First-principles data

Formula, Symmetry, Functional, Calculated band gap [eV]
monoclinic lead magnesium tungstate (Pb2MgWO6), #12, HSE06 hybrid DFT, 3.22